DFT results

r²SCAN predicts that an O atom (bonded to 2 In and 2 Ga; 2.87 Å from the defect) at an O vacancy with one H 2.6 Å away (charge -1; as H on metal; the missing O was bonded to 2 In and 1 Ga; the metals nearest to the vacant site are Ga at 1.6 Å, In at 1.9 Å, In at 2.0 Å, Ga at 3.6 Å and In at 3.7 Å) in a-InGaO (In:Ga = 1:1) (remark: not checked against measurements; a learned potential made the glass; metals trap two of the electrons, and in HSE06 such forms are almost never as stable as charge +1; without the cell's charged background, about 0.2 eV higher per unit of positive charge; with the core hole its sign may differ) has an initial-state O 1s core-level shift (CLS) from the mean O binding energy in the defect-free film of -0.30 eV and a defect-induced initial-state shift in the O 1s binding energy of the same atom of -0.10 eV.

r²SCAN molecular dynamics gives a recoil event initiated on the sulfur sublattice of MoS$_2$ (moly disulfide) (2H polytype, bonded to 3 Mo, 150-atom cell at 0 K, at r2SCAN+rVV10's lattice, kicked along [-1 0.24 0.76 0.03], 38° from pointing at a bonded neighbour, on a line that passes 0.9 Å from the S atom 3.0 Å ahead) a largest single-atom E$_{kin}$ excluding the struck atom, following a recoil of 20.6 eV of 2.6 eV.

harmonic transition-state theory on r²SCAN+rVV10//rev-vdW-DF2 predicts that MoBr$_4$(ads) → MoBr$_3$(ads) + Br(ads) on Si-terminated tetragonal MoSi$_2$(112), N(CH$_3$)$_2$-precovered at 4.0 nm⁻² (1.24 nm² cell) (remark: the same calculation in rev-vdW-DF2 missed its lab check on clean surfaces' barriers; an adsorbed state may be short-lived; the surface itself rearranges; the layer rearranges into a higher form than its reference, and a lower one may exist; the path may rise further; only an estimate, as no saddle converged; may be too fast, as any rise to the separated fragments isn't counted) has a 200 °C forward rate constant, log10(k/s⁻¹) of -0.5, a 300 °C forward rate constant, log10(k/s⁻¹) of 1.3 and a 400 °C forward rate constant, log10(k/s⁻¹) of 2.5.

DD-r²SCAN gives the Hf-vacancy pair (Hf$_\text{Ga}$–V$_\text{O}$) in β-gallium sesquioxide (C2/m) (on the Ga site with 6 O neighbours at a mean 2.00 Å and the O site with 3 Ga neighbours at a mean 1.87 Å, net spin 1 μB at charge +2 and 0 μB at charge +1, in a metastable form at charge +2) (remark: one charge is never the lowest (negative U); the pair isn't bound at some charges; the host also self-traps holes; such barriers missed their lab check, and real ones can be far lower) a height of the crossing point above the initial-state minimum in the configuration coordinate diagram, hole capture at q = +1 of 0.20 eV and a Marcus activation energy for hole capture by the defect in charge state +1 of 0.11 eV.

RPBE on r²SCAN geometries gives Be dissolved in tetragonal WSi$_2$ (tungsten silicide) (I4/mmm) (rich limits set by the pure elements or spontaneous vacancies, ignoring other compounds) (remark: not checked against measurements; may not be converged with the cell's size; this route is in doubt) an activation energy for interstitial diffusion at equilibrium under W-rich conditions, referenced to the most stable site of 5.35 eV and an activation energy for interstitial diffusion at equilibrium under Si-rich conditions, referenced to the most stable site of 4.90 eV.

RPBE ΔSCF on r²SCAN+rVV10 geometries gives a C atom (in C12H33HfN4, which has no bond to the surface; bonded to 3 H and C; one of 4 alike) of reacted Hf(NEtMe)4 (turned into C12H33HfN4 (with H from the slab, with no bond to the surface)) on Ru(0001)-(1×1)-H with H in all fcc hollows (coverage 0.63 per nm²) (remark: its lab check passed, but had no case like this; other products may be lower; the hole is probably overscreened in this small cell) a C 1s core-level binding energy relative to E$_F$ (calibrated against one experimental peak) of 285.50 eV.

r²SCAN gives the B-Be pair (B$_\text{Si}$–Be$_\text{Si}$) in 4H-carborundum (in its lowest form at each charge) (remark: not checked against measurements) a V$_{rel}$ (q = -1, E$_F$ = VBM) of -5.9 Å^3, a relaxation volume in charge state -1 with the Fermi level at the conduction band minimum of -6.2 Å^3, a strain derivative of the defect formation energy, dE_f/dε, for biaxial tension in the (001) plane, q = -1, E$_F$ at the VBM of 203 meV/%, a strain derivative of the defect formation energy for uniaxial stress along [100] (tensile strain positive), charge state -1, E$_F$ at the VBM, minimum over defect orientations of 69 meV/% and a max. dE_f/dε over orientations (uniaxial stress ∥ [100], tensile ε > 0, q = -1, E$_F$ = E$_{VBM}$) of 101 meV/%.

r²SCAN molecular dynamics predicts that one impact of a neutral 25 eV Ar atom on bare Al(100) (incident along the normal, aimed at a point 0.1 Å from the highest Al atom, on a line that passes 0.10 Å from Al at the top and 1.90 Å from Al 2.1 Å below the top, slab at 0 K, depths below the host's highest atom, negative above it) (remark: one trajectory, not a mean) has a substrate kinetic energy E$_k$ at 311.4 fs of 2.94 eV.

DD-r²SCAN predicts that the C-Mg pair (C$_\text{O}$–Mg$_\text{Si}$) in α-quartz silicon(IV) oxide (P3$_2$21) (in its lowest form at each charge) (remark: the supercell may bias an open shell's anisotropy; depends on the cell's size; not checked against measurements) has a strain derivative of the defect formation energy, dE_f/dε, for biaxial tension in the (001) plane, q = -1, E$_F$ at the VBM of 57 meV/%, a strain derivative of the defect formation energy for uniaxial stress along [100] (tensile strain positive), charge state -1, E$_F$ at the VBM, minimum over defect orientations of -78 meV/% and a max. dE_f/dε over orientations (uniaxial stress ∥ [100], tensile ε > 0, q = -1, E$_F$ = E$_{VBM}$) of 109 meV/%.

RPBE//r²SCAN+rVV10 predicts that the reaction MoF6 → MoF5* + F* (dissociative adsorption) on clean platinum (111) surface (1.07 nm² cell) (remark: r2SCAN+rVV10 missed its lab check on barriers; a structure isn't fully relaxed; its electronic state is in doubt; no saddle was found) has an activation barrier relative to the adsorbed state of 1.37 eV and an effective energy barrier (largest climb from any state to any later state on the path) of 1.71 eV.

transition-state theory on r²SCAN+rVV10 with PBEsol's prefactor gives a single indium adatom at an A-type step, with its square microfacet, on Pd(111) (remark: this method missed its lab check on barriers; the slab's magnetism may be an artefact) a per-path rate constant for hopping along the foot of the step at 25 °C of 1.4e+07 s⁻¹, a per-path rate constant for hopping along the foot of the step at 100 °C of 1.6e+08 s⁻¹, a per-path rate constant for hopping along the foot of the step at 250 °C of 2.7e+09 s⁻¹ and a per-path rate constant for hopping along the foot of the step at 400 °C of 1.3e+10 s⁻¹.

r²SCAN+rVV10 gives a gain peak (mostly the O-H stretch of weakly hydrogen-bonded OH bonded to Si) in the infrared difference spectrum (after less before, reacting groups only, field normal to the surface, 20 cm-1 line width) of the step O-H* + SiMe3(NMe2) → O-SiMe3* + HNMe2 on Si$_{0.5}$Ge$_{0.5}$(100) bearing OH at the Si end and H at the Ge end of each dimer, zigzagging along the dimer row (1.2 nm² cell) (remark: not checked against measurements; one random arrangement of the alloy; the product may have lower forms) an IR intensity gained per cell (single-line equivalent at equal height) of 32 km/mol.

ωB97M-V/SMD//B3LYP-D4 with no outer waters gives the aqueous [Ba(C$_6$H$_5$O$_2$)(H$_2$O)$_8$]⁺ ion (capped square antiprismatic, singlet, ligand bound by 1 phenolic O, protonated at phenolic O; ligand, in any protonation state: catecholate) a q$_{IAO}$(Ba) of 1.82 e, a total IAO partial charge on catecholate of -0.95 e, an average intrinsic atomic orbital (IAO) charge per coordinated water molecule of 0.02 e and an IAO charge on the most positive H of 0.422 e.

ωB97X-D3(BJ) gives a reaction intermediate of RhCl3 + N2H4 → Rh(NH2)2Cl3 (oxidative addition, gas phase) (singlet, with both the reactant and the product bonds) a Hirshfeld charge of the first reactant fragment of -0.59 e.

r²SCAN gives substitutional N replacing O at the monoclinic HfO$_2$ (100) twin boundary (most stable site, charge -1, one solute atom per 1.10 nm²) (remark: no finite-size charge correction) a distance from the N solute to the nearest Hf atom of 2.12 Å, a distance from the N solute to the nearest O atom of 2.57 Å, a Bader charge of solute N of -1.76 e and a Voronoi cell volume of the N solute of 12.1 Å^3.

r²SCAN gives one impact of a neutral 50 eV Ar atom on (2×1)-O phase on Mo(110), with half a monolayer of O in threefold hollow sites (incident at 30° from the normal, on a line that passes 0.18 Å from Mo at the top and 1.82 Å from O 1.1 Å above the top, slab at 0 K, at the moment of the greatest force on the projectile) (remark: not checked against measurements; one trajectory, not a mean) a potential energy V (zero for the slab at rest with the projectile far away) of 36.22 eV.